Simulation summary

Crystal, Case, Functional, Remark, Stable charge across the gap of Si [e]
a Si dangling bond (backed by three Si) with added F near the interface of HfO2/SiO2 on Si(001) (model 2), "0.8 Å into the Si from interface 1, the upper (001) face of Si against SiO2", r2SCAN, one site in one model; shallow levels aren't counted; a lower structure may be missing, 0.00